DFT results

We ran binary-encounter-Bethe (BEB) theory on Hartree-Fock orbitals with an ωB97M-V threshold on gaseous GaF3(thf) (name: trifluoro(tetrahydrofuran)gallium) (remark: not checked against measurements) and found that its total electron ionization cross section at 12 eV is 0.0215 Å², its total electron ionization cross section at 15 eV is 0.326 Å², its total electron ionization cross section at 20 eV is 2.55 Å², its total electron ionization cross section at 30 eV is 7.39 Å², its total electron ionization cross section at 50 eV is 12.6 Å² and its total electron ionization cross section at 70 eV is 14.5 Å².
When gaseous Ta(vinyl)Cl4 (name: tetrachloro(vinyl)tantalum) is calculated with binary-encounter-Bethe (BEB) theory on Hartree-Fock orbitals with an ωB97M-V threshold (remark: not checked against measurements; Hartree-Fock's electronic state may differ from DFT's), the total electron ionization cross section at 12 eV is 0.221 Å², the total electron ionization cross section at 15 eV is 1.99 Å², the total electron ionization cross section at 20 eV is 6.87 Å², the total electron ionization cross section at 30 eV is 13.5 Å², the total electron ionization cross section at 50 eV is 19.0 Å² and the total electron ionization cross section at 70 eV is 20.1 Å².
We ran binary-encounter-Bethe (BEB) theory on Hartree-Fock orbitals with an ωB97M-V threshold on gaseous TeO2Cl2 (name: dichlorodioxotellurium) (remark: not checked against measurements) and found that its total electron ionization cross section at 12 eV is 0.0550 Å², its total electron ionization cross section at 15 eV is 0.823 Å², its total electron ionization cross section at 20 eV is 3.34 Å², its total electron ionization cross section at 30 eV is 7.22 Å², its total electron ionization cross section at 50 eV is 10.7 Å² and its total electron ionization cross section at 70 eV is 11.7 Å².
When gaseous GaBr3(C2H4) (name: tribromo(ethylene)gallium) is calculated with binary-encounter-Bethe (BEB) theory on Hartree-Fock orbitals with an ωB97M-V threshold (remark: not checked against measurements), the total electron ionization cross section at 12 eV is 0.651 Å², the total electron ionization cross section at 15 eV is 3.46 Å², the total electron ionization cross section at 20 eV is 8.08 Å², the total electron ionization cross section at 30 eV is 13.9 Å², the total electron ionization cross section at 50 eV is 18.3 Å² and the total electron ionization cross section at 70 eV is 18.9 Å².
We ran binary-encounter-Bethe (BEB) theory on Hartree-Fock orbitals with an ωB97M-V threshold on gaseous BrF (name: bromine monofluoride) (remark: not checked against measurements) and found that its total electron ionization cross section at 12 eV is 0.0616 Å², its total electron ionization cross section at 15 eV is 0.671 Å², its total electron ionization cross section at 20 eV is 1.58 Å², its total electron ionization cross section at 30 eV is 3.04 Å², its total electron ionization cross section at 50 eV is 4.33 Å² and its total electron ionization cross section at 70 eV is 4.68 Å².
We ran binary-encounter-Bethe (BEB) theory on Hartree-Fock orbitals with an ωB97M-V threshold on gaseous SnH2Me2 (name: dihydridodimethyltin) (remark: not checked against measurements) and found that its total electron ionization cross section at 12 eV is 0.410 Å², its total electron ionization cross section at 15 eV is 1.62 Å², its total electron ionization cross section at 20 eV is 4.35 Å², its total electron ionization cross section at 30 eV is 7.93 Å², its total electron ionization cross section at 50 eV is 10.4 Å² and its total electron ionization cross section at 70 eV is 10.7 Å².
We ran binary-encounter-Bethe (BEB) theory on Hartree-Fock orbitals with an ωB97M-V threshold on gaseous InF3(SMe2) (name: (dimethyl sulfide)trifluoroindium) (remark: not checked against measurements) and found that its total electron ionization cross section at 12 eV is 0.115 Å², its total electron ionization cross section at 15 eV is 0.523 Å², its total electron ionization cross section at 20 eV is 2.79 Å², its total electron ionization cross section at 30 eV is 7.21 Å², its total electron ionization cross section at 50 eV is 11.9 Å² and its total electron ionization cross section at 70 eV is 13.6 Å².
When gaseous AsCl2(OEt) (name: dichloro(ethoxy)arsine) is calculated with binary-encounter-Bethe (BEB) theory on Hartree-Fock orbitals with an ωB97M-V threshold (remark: not checked against measurements), the total electron ionization cross section at 12 eV is 0.191 Å², the total electron ionization cross section at 15 eV is 1.53 Å², the total electron ionization cross section at 20 eV is 5.03 Å², the total electron ionization cross section at 30 eV is 10.2 Å², the total electron ionization cross section at 50 eV is 14.6 Å² and the total electron ionization cross section at 70 eV is 15.6 Å².
When gaseous ZnCl(OMe) (name: chloro(methoxo)zinc) is calculated with binary-encounter-Bethe (BEB) theory on Hartree-Fock orbitals with an ωB97M-V threshold (remark: not checked against measurements), the total electron ionization cross section at 12 eV is 0.179 Å², the total electron ionization cross section at 15 eV is 1.17 Å², the total electron ionization cross section at 20 eV is 3.25 Å², the total electron ionization cross section at 30 eV is 6.31 Å², the total electron ionization cross section at 50 eV is 9.12 Å² and the total electron ionization cross section at 70 eV is 9.90 Å².
We ran binary-encounter-Bethe (BEB) theory on Hartree-Fock orbitals with an ωB97M-V threshold on gaseous ZnMeCl (name: chloro(methyl)zinc) (remark: not checked against measurements) and found that its total electron ionization cross section at 12 eV is 0.125 Å², its total electron ionization cross section at 15 eV is 1.15 Å², its total electron ionization cross section at 20 eV is 3.24 Å², its total electron ionization cross section at 30 eV is 6.00 Å², its total electron ionization cross section at 50 eV is 8.31 Å² and its total electron ionization cross section at 70 eV is 8.82 Å².
We ran binary-encounter-Bethe (BEB) theory on Hartree-Fock orbitals with an ωB97M-V threshold on gaseous FeF2 (name: iron difluoride) (remark: not checked against measurements; Hartree-Fock's electronic state may differ from DFT's) and found that its total electron ionization cross section at 12 eV is 0.0116 Å², its total electron ionization cross section at 15 eV is 0.0573 Å², its total electron ionization cross section at 20 eV is 0.707 Å², its total electron ionization cross section at 30 eV is 2.17 Å², its total electron ionization cross section at 50 eV is 3.76 Å² and its total electron ionization cross section at 70 eV is 4.46 Å².
When gaseous SnMe2Br2 (name: dibromodimethyltin) is calculated with binary-encounter-Bethe (BEB) theory on Hartree-Fock orbitals with an ωB97M-V threshold (remark: not checked against measurements), the total electron ionization cross section at 12 eV is 0.660 Å², the total electron ionization cross section at 15 eV is 3.08 Å², the total electron ionization cross section at 20 eV is 7.36 Å², the total electron ionization cross section at 30 eV is 12.8 Å², the total electron ionization cross section at 50 eV is 16.8 Å² and the total electron ionization cross section at 70 eV is 17.1 Å².
When gaseous RuOCl4 (name: tetrachlorooxoruthenium) is calculated with binary-encounter-Bethe (BEB) theory on Hartree-Fock orbitals with an ωB97M-V threshold (remark: not checked against measurements; Hartree-Fock's electronic state may differ from DFT's), the total electron ionization cross section at 12 eV is 0.132 Å², the total electron ionization cross section at 15 eV is 1.42 Å², the total electron ionization cross section at 20 eV is 5.10 Å², the total electron ionization cross section at 30 eV is 10.5 Å², the total electron ionization cross section at 50 eV is 15.3 Å² and the total electron ionization cross section at 70 eV is 16.4 Å².
We ran binary-encounter-Bethe (BEB) theory on Hartree-Fock orbitals with an ωB97M-V threshold on gaseous [ZnCl2]2 (name: zinc dichloride dimer) (remark: not checked against measurements) and found that its total electron ionization cross section at 12 eV is 0.128 Å², its total electron ionization cross section at 15 eV is 1.70 Å², its total electron ionization cross section at 20 eV is 5.53 Å², its total electron ionization cross section at 30 eV is 10.7 Å², its total electron ionization cross section at 50 eV is 15.2 Å² and its total electron ionization cross section at 70 eV is 16.3 Å².
We ran binary-encounter-Bethe (BEB) theory on Hartree-Fock orbitals with an ωB97M-V threshold on gaseous Ge(CH2SiMe3)Cl3 (name: trichloro(trimethylsilylmethyl)germane) (remark: not checked against measurements) and found that its total electron ionization cross section at 12 eV is 0.183 Å², its total electron ionization cross section at 15 eV is 2.28 Å², its total electron ionization cross section at 20 eV is 8.45 Å², its total electron ionization cross section at 30 eV is 17.1 Å², its total electron ionization cross section at 50 eV is 24.2 Å² and its total electron ionization cross section at 70 eV is 25.5 Å².
When gaseous PdCl2 (name: palladium dichloride) is calculated with binary-encounter-Bethe (BEB) theory on Hartree-Fock orbitals with an ωB97M-V threshold (remark: not checked against measurements; Hartree-Fock's electronic state may differ from DFT's), the total electron ionization cross section at 12 eV is 0.0812 Å², the total electron ionization cross section at 15 eV is 1.29 Å², the total electron ionization cross section at 20 eV is 3.66 Å², the total electron ionization cross section at 30 eV is 6.96 Å², the total electron ionization cross section at 50 eV is 9.70 Å² and the total electron ionization cross section at 70 eV is 10.3 Å².